First-principles data

compound & space group & case & method & remark & a_iso(¹¹B) [MHz] & A_dip(¹¹B) (A∥ = A_iso + 2A_dip) [MHz] \\
\hline
boron nitride (BN) & F-43m, No. 216 & C_N–V_N pair, charge -1, spin 1/2, about Cs symmetry, nucleus: B with 4 N at 1.55 to 1.57 Å, 4.5 Å from the atom with the most spin & r²SCAN on HSE06 geometries & in a test radical the isotropic part was over 25% off the all-electron value & 8.50 & 0.83 \\